First-principles data

Task: estimate the DFT (r2SCAN) result for a F_{O}-H_{i} pair in α-aluminum oxide (charge -2) (remark: leaves out electrons in basins with no nucleus).
Answer: Bader charge of one Al atom 1.2 Å from the defect center 2.33 e, Bader charge of one Al atom 1.9 Å from the defect center 2.51 e, Bader charge of one Al atom 2.2 Å from the defect center 2.34 e, mean Bader charge per atom for 2 O atoms lying 2.4 Å from the defect center -1.67 e, Bader charge of one Al atom 2.5 Å from the defect center 2.37 e and Bader charge of one O atom 2.7 Å from the defect center -1.67 e